First-principles data

Ba4CuNiTi2O12 (C2/m) / DFT-r2SCAN / average volume per atom: 13.1 A^3/atom